| crystal | case | method | remark | result |
|---|---|---|---|---|
| a-GaZnO (Ga:Zn = 1:5) | O atom (bonded to 1 Ga and 3 Zn at 1.88 to 2.17 Å), quenched, defect-free, sample ID 1 | r2SCAN with semicore states | such values missed their lab check; a learned potential made the glass; the sign means little, as η is near 1 | nuclear quadrupole coupling constant C_Q of ¹⁷O -2.41 MHz |
| In-Ga-Zn oxide (amorphous, 2:3:1 metal atomic ratio) | O atom (bonded to 3 Ga; 3.58 Å from the defect) at interstitial H (charge -1; as a hydroxyl; nearest metals Zn at 2.5 Å, Ga at 2.5 Å, Ga at 2.6 Å, Ga at 2.8 Å and Ga at 3.2 Å) | LAK on r2SCAN geometries | such values missed their lab check; a learned potential made the glass; metals trap two of the electrons, and in HSE06 such forms are almost never as stable as charge +1 | nuclear quadrupole coupling constant C_Q of ¹⁷O 5.02 MHz |
| amorphous In-Ga-Zn oxide (In:Ga:Zn = 3:2:1) | O atom (bonded to 2 In and 1 Ga; 3.91 Å from the defect) at interstitial H (charge -1; as a hydroxyl; nearest metals In at 2.6 Å, In at 2.7 Å, In at 2.9 Å, In at 2.9 Å and Ga at 3.2 Å) | LAK on r2SCAN geometries | such values missed their lab check; a learned potential made the glass; it may ionize in a larger cell; metals trap two of the electrons, and in HSE06 such forms are almost never as stable as charge +1 | nuclear quadrupole coupling constant C_Q of ¹⁷O 4.58 MHz |
| InGaZnO4 in the amorphous phase | O atom (bonded to 1 In, 1 Ga and 1 Zn at 1.85 to 2.12 Å), quenched, defect-free, sample ID 7 | LAK on r2SCAN geometries | such values missed their lab check; a learned potential made the glass | nuclear quadrupole coupling constant C_Q of ¹⁷O 4.74 MHz |
| In-Ga-Zn oxide (amorphous, 1:3:2 metal atomic ratio) | O atom (bonded to 1 In and 2 Ga; 2.88 Å from the defect) at interstitial H (charge -1; as H on metal; nearest metals Zn at 1.9 Å, In at 1.9 Å, Ga at 2.6 Å, In at 2.8 Å and Zn at 2.8 Å) | LAK on r2SCAN geometries | such values missed their lab check; a learned potential made the glass; usually not the lowest form at this charge; includes a lasting rearrangement of the glass | nuclear quadrupole coupling constant C_Q of ¹⁷O 4.11 MHz |
| In-Ga-Zn oxide (amorphous, 5:1:3 metal atomic ratio) | O atom (bonded to 2 In and 2 Zn; 2.81 Å from the defect) at an O vacancy holding two H (charge 0; as two H on metals; the missing O was bonded to 3 In and 1 Zn; nearest metals In at 1.9 Å, In at 2.5 Å, In at 2.5 Å, Zn at 2.6 Å and In at 3.6 Å) | HSE06 on r2SCAN geometries | such values missed their lab check; a learned potential made the glass | nuclear quadrupole coupling constant C_Q of ¹⁷O 2.15 MHz |
| In-Ga-Zn oxide (amorphous, 1:2:1 metal atomic ratio) | O atom (bonded to 2 In and 1 Ga; 2.54 Å from the defect) at an O vacancy holding one H (charge -1; as H on metal; the missing O was bonded to 3 Ga; nearest metals Ga at 1.4 Å, Zn at 2.0 Å, Ga at 2.3 Å, Zn at 3.0 Å and Ga at 3.2 Å) | LAK on r2SCAN geometries | such values missed their lab check; a learned potential made the glass; metals trap two of the electrons, and in HSE06 such forms are almost never as stable as charge +1 | nuclear quadrupole coupling constant C_Q of ¹⁷O 5.05 MHz |
| amorphous In-Ga-Zn oxide (In:Ga:Zn = 2:1:3) | O atom (bonded to 2 In and 2 Zn; 3.20 Å from the defect) at an O vacancy holding one H (charge -1; as H on metal; the missing O was bonded to 1 In and 2 Zn; nearest metals Zn at 1.9 Å, Zn at 2.2 Å, In at 2.4 Å, In at 2.8 Å and Zn at 3.1 Å) | r2SCAN | such values missed their lab check; a learned potential made the glass; it may ionize in a larger cell; metals trap two of the electrons, and in HSE06 such forms are almost never as stable as charge +1 | nuclear quadrupole coupling constant C_Q of ¹⁷O 3.73 MHz; quadrupolar asymmetry parameter ηQ 0.86 |